DFT results

At the r2SCAN level, HfNbO4 (space group R-3m, no. 166) (+3.6% uniaxial strain along [0001]) shows an average Poisson strain of -1.317 %.